Task: estimate the HSE result for W at the Cr position (12-fold site) in chromium carbide Cr<sub>23</sub>C<sub>6</sub> [Fm-3m] (site fraction 1/23).
Answer: N(E) within ~0.4 eV of E<sub>F</sub> 0.512 states/eV per atom

Q: What does r²SCAN+rVV10 give for a neutral Co-on-Pt antisite in TiCo2Pt [P4/mmm] (32-atom cell)?
A: The N(E) within ~0.4 eV of E<sub>F</sub> is 0.610 states/eV per atom, the DOS spin polarization near E<sub>F</sub> is -81.34 %, the cell spin magnetic moment is 15.44 μ_B and the maximum site-projected spin moment is 1.547 μ_B.

Q: What does GGA-PBEsol give for a neutral Al-on-Ge antisite in YRhAl4Ge2 [R-3m] (32-atom cell)?
A: The N(E) within ~0.4 eV of E<sub>F</sub> is 0.299 states/eV per atom.

Q: What does GGA-PBEsol give for Mg2Y3ScPd6 [I4mm]?
A: The N(E) within ~0.4 eV of E<sub>F</sub> is 0.500 states/eV per atom, the polycrystalline shear modulus in the Voigt-Reuss-Hill approximation is 34.79 GPa, the modulus of elasticity (Hill average) is 93.81 GPa, the highest Γ-point phonon frequency of the simulation cell is 275.5 cm-1, the mixing enthalpy with respect to P4/mmm MgSc<sub>2</sub>Pd<sub>3</sub> and P4/mmm MgY<sub>2</sub>Pd<sub>3</sub> is 10.12 meV atom⁻¹ and the Poisson's ratio (Voigt–Reuss–Hill average) is 0.348.